Computed values

* Ba4AlFeNb2O12 (space group Amm2): RPBE (remark: doubtful: it includes the strain energy of another functional's geometry) mixing enthalpy with respect to Pmm2 Ba2FeNbO6 and Pmm2 Ba2AlNbO6 -2.517 meV atom⁻¹